DFT results

## Sc4Pd3Ag (P4/mmm, no. 123)
DFT-r2SCAN results
field gradient Vzz (Ag): 1.95 ×10²¹ V/m²
field gradient's asymmetry (Ag): 0.00

## SrCaGa (Pnma, no. 62)
DFT-r2SCAN results
field gradient Vzz (Sr): -1.08 ×10²¹ V/m²
field gradient's asymmetry (Sr): 0.69
quadrupole coupling size (Sr): 7.95 MHz
highest NQR line (Sr): 1.27 MHz
field gradient Vzz (Ca): 0.35 ×10²¹ V/m²
field gradient's asymmetry (Ca): 0.75

## CsKCeS3 (C2/c, no. 15)
r²SCAN+rVV10 results
field gradient Vzz (Cs): 3.18 ×10²¹ V/m²
field gradient's asymmetry (Cs): 0.79
quadrupole coupling size (Cs): 0.264 MHz
highest NQR line (Cs): 0.053 MHz
field gradient Vzz (K): 1.47 ×10²¹ V/m²
field gradient's asymmetry (K): 0.37

## La5Pd2Al3 (Cmcm)
DFT-r2SCAN results
field gradient Vzz (Pd): 19.6 ×10²¹ V/m²
field gradient's asymmetry (Pd): 0.09
quadrupole coupling size (Pd): 314 MHz
highest NQR line (Pd): 93.9 MHz

## Ca2IrPtN (P4/mmm, no. 123)
DFT-r2SCAN results
field gradient Vzz (Ca): -2.54 ×10²¹ V/m²
field gradient's asymmetry (Ca): 0.59
quadrupole coupling size (Ca): 2.50 MHz
highest NQR line (Ca): 0.517 MHz
field gradient Vzz (N): -4.29 ×10²¹ V/m²
field gradient's asymmetry (N): 0.00

## K2Cu3Zn(PO4)3F (P21/m, no. 11)
r²SCAN+U results
field gradient Vzz (Zn): 1.71 ×10²¹ V/m²
field gradient's asymmetry (Zn): 0.37
quadrupole coupling size (Zn): 5.03 MHz
highest NQR line (Zn): 1.47 MHz
field gradient Vzz (F): 8.22 ×10²¹ V/m²
field gradient's asymmetry (F): 0.88

## Sc2TiAl3 (Imma, no. 74)
DFT-r2SCAN results
field gradient Vzz (Ti): -0.76 ×10²¹ V/m²
field gradient's asymmetry (Ti): 0.53
quadrupole coupling size (Ti): 4.53 MHz
highest NQR line (Ti): 0.942 MHz

## SrCa2Cu (Cmcm, no. 63)
DFT-r2SCAN results
field gradient Vzz (Sr): -2.90 ×10²¹ V/m²
field gradient's asymmetry (Sr): 0.59
quadrupole coupling size (Sr): 21.4 MHz
highest NQR line (Sr): 3.47 MHz
field gradient Vzz (Ca): 0.47 ×10²¹ V/m²
field gradient's asymmetry (Ca): 0.67

## RbB3O5 (P212121, no. 19)
DFT-r2SCAN results
field gradient Vzz (Rb): 5.47 ×10²¹ V/m²
field gradient's asymmetry (Rb): 0.19
quadrupole coupling size (Rb): 17.6 MHz
highest NQR line (Rb): 8.87 MHz

## Ag8BiTe6 (R-3, no. 148)
r²SCAN+rVV10 results
field gradient Vzz (Bi): 14.8 ×10²¹ V/m²
field gradient's asymmetry (Bi): 0.00
quadrupole coupling size (Bi): 151 MHz
highest NQR line (Bi): 25.2 MHz
field gradient Vzz (Te): -13.5 ×10²¹ V/m²
field gradient's asymmetry (Te): 0.11

## BaCu2Si2 (Cmcm, no. 63)
DFT-r2SCAN results
field gradient Vzz (Ba): 6.66 ×10²¹ V/m²
field gradient's asymmetry (Ba): 0.70
quadrupole coupling size (Ba): 38.0 MHz
highest NQR line (Ba): 20.5 MHz
field gradient Vzz (Cu): -2.92 ×10²¹ V/m²
field gradient's asymmetry (Cu): 0.31

## Ta6WAl (Pm-3)
DFT-r2SCAN results
field gradient Vzz (Ta): -26.0 ×10²¹ V/m²
field gradient's asymmetry (Ta): 0.78
quadrupole coupling size (Ta): 1993 MHz
highest NQR line (Ta): 400 MHz
field gradient Vzz (W): 0.00 ×10²¹ V/m²
field gradient Vzz (Al): 0.00 ×10²¹ V/m²

## BaSrAu2Sb2 (P-3m1, no. 164)
r²SCAN+rVV10 results
field gradient Vzz (Ba): -0.77 ×10²¹ V/m²
field gradient's asymmetry (Ba): 0.00
quadrupole coupling size (Ba): 4.39 MHz
highest NQR line (Ba): 2.19 MHz
field gradient Vzz (Sr): 0.05 ×10²¹ V/m²
field gradient's asymmetry (Sr): 0.00

## Mg6In5Ge (P2/m, no. 10)
DFT-r2SCAN results
field gradient Vzz (Ge): -4.96 ×10²¹ V/m²
field gradient's asymmetry (Ge): 0.50
quadrupole coupling size (Ge): 23.5 MHz
highest NQR line (Ge): 3.83 MHz

## RbGdFeO3 (P21/m)
r²SCAN+U results
field gradient Vzz (Rb): 2.97 ×10²¹ V/m²
field gradient's asymmetry (Rb): 0.45
quadrupole coupling size (Rb): 9.57 MHz
highest NQR line (Rb): 4.95 MHz
field gradient Vzz (Gd): -20.2 ×10²¹ V/m²
field gradient's asymmetry (Gd): 1

## V2W (P-3m1)
DFT-r2SCAN results
field gradient Vzz (V): 0.48 ×10²¹ V/m²
field gradient's asymmetry (V): 0.00
quadrupole coupling size (V): 0.599 MHz
highest NQR line (V): 0.128 MHz
field gradient Vzz (W): -8.94 ×10²¹ V/m²
field gradient's asymmetry (W): 0.00

## K2NaPuBr6 (P21/c, no. 14)
r²SCAN+U results
field gradient Vzz (K): -0.72 ×10²¹ V/m²
field gradient's asymmetry (K): 0.64
quadrupole coupling size (K): 1.05 MHz
highest NQR line (K): 0.557 MHz
field gradient Vzz (Na): 0.11 ×10²¹ V/m²
field gradient's asymmetry (Na): 0.40

## La2Ag3AuSn4 (P-4m2, no. 115)
DFT-r2SCAN results
field gradient Vzz (La): 4.12 ×10²¹ V/m²
field gradient's asymmetry (La): 0.20
quadrupole coupling size (La): 20.5 MHz
highest NQR line (La): 4.38 MHz

## Y3Ag2Sn4 (C2/m, no. 12)
DFT-r2SCAN results
field gradient Vzz (Ag): 2.40 ×10²¹ V/m²
field gradient's asymmetry (Ag): 0.05

## RbBeScSe3 (Cmcm)
r²SCAN+rVV10 results
field gradient Vzz (Rb): 3.01 ×10²¹ V/m²
field gradient's asymmetry (Rb): 0.86
quadrupole coupling size (Rb): 9.70 MHz
highest NQR line (Rb): 5.42 MHz
field gradient Vzz (Be): -0.27 ×10²¹ V/m²
field gradient's asymmetry (Be): 0.59

## Nb2Co2Zn (P4/mbm, no. 127)
DFT-r2SCAN results
field gradient Vzz (Nb): 6.15 ×10²¹ V/m²
field gradient's asymmetry (Nb): 0.80
quadrupole coupling size (Nb): 47.6 MHz
highest NQR line (Nb): 7.50 MHz
field gradient Vzz (Co): 5.45 ×10²¹ V/m²
field gradient's asymmetry (Co): 0.07

## YbNi4B (P6/mmm, no. 191)
DFT-r2SCAN results
field gradient Vzz (B): -0.58 ×10²¹ V/m²
field gradient's asymmetry (B): 0.01
quadrupole coupling size (B): 0.573 MHz
highest NQR line (B): 0.286 MHz

## C12H16Cl6N2O3 (P2/c, no. 13)
r²SCAN+rVV10 results
field gradient Vzz (N): 3.50 ×10²¹ V/m²
field gradient's asymmetry (N): 0.49
quadrupole coupling size (N): 1.73 MHz
highest NQR line (N): 1.51 MHz

## LiAg3Br4 (I-42m)
r²SCAN+rVV10 results
field gradient Vzz (Li): 0.00 ×10²¹ V/m²
field gradient Vzz (Br): -5.60 ×10²¹ V/m²
field gradient's asymmetry (Br): 0.00
quadrupole coupling size (Br): 41.8 MHz
highest NQR line (Br): 20.9 MHz